Simulation summary

Hg₇Mg₈Ti(01-12) surface (space group R3m, No. 160) by DFT-r2SCAN => non-dissociative H₂ adsorption energy with the r2SCAN functional -0.35 eV